Simulation summary

| Compound | Symmetry | System | Method | Remark | Result |
|---|---|---|---|---|---|
| KMnSbI6 | P312 | - | PBEsol | - | maximum spin magnetic moment on a single atom 4.456 Bohr magnetons |
| CsRb₃Sc₄S₈ | R3m | - | PBEsol | doubtful | harmonic mean of the directional hole effective masses 0.539 m0 |
| BaMo₂F₈(010) slab | Immm | d_slab = 12.5 Å | HSEsol | not the ground state | electron affinity (EA) 3.15 eV |
| SrNiSi₃ | I4mm | substitutional germanium impurity at the silicon site (5-fold site), on 1 of 27 sublattice sites | OFR2 | - | average DOS within approximately ±0.4 eV of the Fermi level 0.327 states/eV per atom |
| CaCu₂GeS₄(100) slab | I4̄2m | d_slab = 14.5 Å | HSE06 | - | ionization potential 5.82 eV |
| Zr₂Ta₂WC₅ | Cm | - | HSE06 | - | average DOS within approximately ±0.4 eV of the Fermi level 0.238 states/eV per atom |
| BaCrS₃ | P6₃/mmc | substitutional antimony impurity at the chromium site, on 1 of 6 sublattice sites | HSE06 | - | average DOS within approximately ±0.4 eV of the Fermi level 0.113 states/eV per atom; spin polarization ratio near the Fermi energy 69.35 %; M_tot per cell 11.01 Bohr magnetons; maximum spin magnetic moment on a single atom 2.725 Bohr magnetons |
| Ga₂Al₃As₄Sb(010) slab | Imm2 | d_slab = 8.2 Å | HSE06 | - | electron affinity (EA) 3.92 eV |